Computed values

With r²SCAN on a learned potential's paths, we obtain for Be diffusion via vacancies in tetragonal BeCd₃S₄ [I-42m, tetragonal] (ion charge: 2, path: the easiest) a diffusion barrier along a path using only the mobile ion's own lattice sites of 1.79 eV.